Calculated properties

DD-PBE0 on HSE06 geometries predicts that a Ta interstitial (Taᵢ) in 4H-SiC [P6₃mc] (4H polytype, charge +2, spin 1/2, about Cs symmetry, nucleus: Si with 3 C at 1.76 to 1.92 Å and 1 Ta at 2.26 Å, 2.26 Å from the atom with the most spin) has a Voronoi spin population of the atom of -0.010 electrons.